- HfTi (C2/m): DFT-PBEsol mean distance from Hf to its 12 nearest neighbours 3.011 Å, mean distance from Ti to its 12 nearest neighbours 2.999 Å